Calculated properties

InAm2SbO7 (Imma) was studied in DFT (r2SCAN), where its effective density of states in the valence band at 300 K equals 8.4e+19 cm^-3, its energy offset ΔE to the next same-spin valence band equals 0.04 eV and its energy distance to the opposite-spin VBM equals 2.00 eV.
Within r²SCAN+rVV10, C3H2KN5O5 (P21/c) is found to have an effective density of states in the valence band at 300 K of 1.2e+21 cm^-3 and an energy separation ΔE to the next valence band of 0.00 eV.
CrLi3O4 (P212121) was studied in r²SCAN+U, where its effective density of states in the valence band at 300 K equals 9.7e+20 cm^-3, its energy offset ΔE to the next same-spin valence band equals 0.00 eV and its energy distance to the opposite-spin VBM equals 2.32 eV.
Within r²SCAN+U, UTl2I4Br2 (C2/m) is found to have an effective density of states in the valence band at 300 K of 1.3e+20 cm^-3, an energy offset ΔE to the next same-spin valence band of 0.02 eV and an energy distance to the opposite-spin VBM of 0.25 eV.
UPaLi2N4 (I-4m2) was studied in DFT (r2SCAN), where its effective density of states in the valence band at 300 K equals 8.6e+19 cm^-3, its energy offset ΔE to the next same-spin valence band equals 2.03 eV and its energy distance to the opposite-spin VBM equals 1.12 eV.
Within r²SCAN+U, NiAgSrF6 (P21/c) is found to have an effective density of states in the valence band at 300 K of 8.8e+19 cm^-3, an energy offset ΔE to the next same-spin valence band of 0.16 eV and an energy distance to the opposite-spin VBM of 0.48 eV.
Within r²SCAN+rVV10, CuSnH2F8 (P-1) is found to have an effective density of states in the valence band at 300 K of 2e+21 cm^-3, an energy offset ΔE to the next same-spin valence band of 0.72 eV and an energy distance to the opposite-spin VBM of 0.77 eV.
Within r²SCAN+U, Cr2BiAcO6 (R3) is found to have an effective density of states in the valence band at 300 K of 8.5e+20 cm^-3, an energy offset ΔE to the next same-spin valence band of 0.04 eV and an energy distance to the opposite-spin VBM of 0.02 eV.
Within r²SCAN+U, VMg2O4 (I41/amd) is found to have an effective density of states in the valence band at 300 K of 1.8e+20 cm^-3, an energy offset ΔE to the next same-spin valence band of 0.00 eV and an energy distance to the opposite-spin VBM of 2.66 eV.
PaCr2ZnO8 (F222) was studied in r²SCAN+U, where its effective density of states in the valence band at 300 K equals 7.2e+20 cm^-3, its energy offset ΔE to the next same-spin valence band equals 0.05 eV and its energy distance to the opposite-spin VBM equals 1.85 eV.
Within DFT (r2SCAN), GaEuTeO6 (P-31c) is found to have an effective density of states in the valence band at 300 K of 3e+20 cm^-3, an energy offset ΔE to the next same-spin valence band of 0.00 eV and an energy distance to the opposite-spin VBM of 0.34 eV.
CeLi2SbS4 (Imma) was studied in DFT (r2SCAN), where its effective density of states in the valence band at 300 K equals 1.4e+21 cm^-3, its energy offset ΔE to the next same-spin valence band equals 0.00 eV and its energy distance to the opposite-spin VBM equals 1.01 eV.
Within DFT (r2SCAN), PuKP2S7 (P21/c) is found to have an effective density of states in the valence band at 300 K of 7e+20 cm^-3, an energy offset ΔE to the next same-spin valence band of 0.00 eV and an energy distance to the opposite-spin VBM of 1.05 eV.
Within DFT (r2SCAN), Y13Gd3O24 (P1) is found to have an effective density of states in the valence band at 300 K of 4.1e+20 cm^-3, an energy offset ΔE to the next same-spin valence band of 0.00 eV and an energy distance to the opposite-spin VBM of 0.04 eV.
NiCr2GeO6 (R3) was studied in r²SCAN+U, where its effective density of states in the valence band at 300 K equals 1.4e+21 cm^-3, its energy offset ΔE to the next same-spin valence band equals 0.01 eV and its energy distance to the opposite-spin VBM equals 0.60 eV.
Within r²SCAN+rVV10, NpSrBr6 (R-3) is found to have an effective density of states in the valence band at 300 K of 2.6e+20 cm^-3, an energy offset ΔE to the next same-spin valence band of 0.00 eV and an energy distance to the opposite-spin VBM of 0.57 eV.
BaCoV2O8 (P-3) was studied in r²SCAN+U, where its effective density of states in the valence band at 300 K equals 5.3e+20 cm^-3, its energy offset ΔE to the next same-spin valence band equals 0.00 eV and its energy distance to the opposite-spin VBM equals 0.11 eV.
Mn2CsF6 (Imma) was studied in r²SCAN+U, where its effective density of states in the valence band at 300 K equals 1.1e+19 cm^-3 and its energy offset ΔE to the next same-spin valence band equals 0.32 eV.
NiPd(NH3)4(C2O4)2·4H2O (I222) was studied in r²SCAN+U+rVV10, where its effective density of states in the valence band at 300 K equals 7.7e+20 cm^-3, its energy offset ΔE to the next same-spin valence band equals 0.00 eV and its energy distance to the opposite-spin VBM equals 0.02 eV.
Within r²SCAN+U, VNbO4 (I41/a) is found to have an effective density of states in the valence band at 300 K of 1.6e+20 cm^-3, an energy offset ΔE to the next same-spin valence band of 0.31 eV and an energy distance to the opposite-spin VBM of 1.82 eV.
MnNa2Cl6 (R-3) was studied in r²SCAN+U+rVV10, where its effective density of states in the valence band at 300 K equals 3.1e+19 cm^-3, its energy offset ΔE to the next same-spin valence band equals 0.10 eV and its energy distance to the opposite-spin VBM equals 0.12 eV.
Cr2AcYO8 (F222) was studied in r²SCAN+U, where its effective density of states in the valence band at 300 K equals 9.3e+20 cm^-3, its energy offset ΔE to the next same-spin valence band equals 0.04 eV and its energy distance to the opposite-spin VBM equals 2.07 eV.
V4BiEu3O16 (C222) was studied in DFT (r2SCAN), where its effective density of states in the valence band at 300 K equals 2.7e+20 cm^-3, its energy offset ΔE to the next same-spin valence band equals 0.04 eV and its energy distance to the opposite-spin VBM equals 0.11 eV.
Within r²SCAN+U+rVV10, CsNiInCl6 (P312) is found to have an effective density of states in the valence band at 300 K of 5.1e+20 cm^-3, an energy offset ΔE to the next same-spin valence band of 0.00 eV and an energy distance to the opposite-spin VBM of 0.31 eV.